DFT results

crystal	space group	system	theory	remark	result	experiment
I4/mmm TiAl3(101) on F-43m NbFeSb(110), fit 2	-	-	r2SCAN+rVV10	-	shortest interfacial contact distance 2.35 angstrom; potential step due to the interface dipole 0.449 eV	-
InGa2N3	Cmc21	(110) surface	r2SCAN+rVV10	-	specific surface energy 2.0 J/m²	-
V2GaC MAX phase	-	-	r2SCAN	-	D_calc 6.48 g cm⁻³; E_hull (compound itself excluded from the hull) -58 meV per atom; atomisation energy per atom 5.54 eV/atom; density of states at the Fermi level 0.58 per eV per atom	density 6.39 g/cm³ (theoretical density from lattice parameters)
fcc gold(100)/trigonal SrMg2Sb2(10-11), fit 4	-	-	r2SCAN+rVV10 with HSE06 band edges	this method failed a lab check: a barrier's change between two metals on one substrate	φBn 0.760 eV; φBp 0.535 eV	-
Pm-3m MgAg(110) on Fm-3m HoS(100)	-	-	r2SCAN+rVV10	-	work of separation (WoS) 1.13 J/m²; shortest interfacial contact distance 2.87 angstrom; contact potential Vc 1.68 eV	-
cubic silver chloride (100) grown on orthorhombic strontium stannate (010)	-	-	r2SCAN+rVV10 with HSE06 band edges	-	valence band discontinuity ΔEv (positive if higher in AgCl) 1.14 eV; conduction band discontinuity ΔEc (positive if higher in AgCl) -0.0790 eV	-
Zr2Ga3 (110) surface	Fdd2	-	r2SCAN	-	specific surface energy 1.8 J/m²	-
P4/nmm PrOCl(001) on I4mm Pb2ZrTiO6(110) [perovskite (100)]	-	-	r2SCAN+rVV10 with HSE06 band edges	4f levels left out	valence band discontinuity ΔEv (positive if higher in PrOCl) -2.69 eV	-